c-C(CH2CH3)CH2CH2CH2CH2CH/Mo(110) | rev-vdW-DF2 (remark: this method missed its lab check) | adsorption energy E_ads (negative = bound) -1.60 eV | reaction energy of formation from gaseous CH4 and gaseous H2 4.73 eV
ZrCl4 adsorbed on fluorinated anatase TiO2(101), with 5.2 terminal F and 5.2 bridging F per nm², coverage 0.86 per nm², intact | rev-vdW-DF2//r²SCAN+rVV10 (remark: not checked against measurements) | adsorption energy (negative if bound) -0.38 eV
SiH4 adsorbed on Ge(100)-(2×1), with one OH and one H on each dimer, and every OH on the same side of the row, coverage 0.78 per nm², intact | RPBE-D3//r²SCAN+rVV10 (remark: not checked against measurements) | adsorption energy (negative if bound) -0.26 eV
adsorbed Mo(CO)6 on clean InP(110), molecularly adsorbed at 0.68 per nm² | r²SCAN+rVV10 (remark: this method missed its lab check) | adsorption energy (negative if bound) -0.64 eV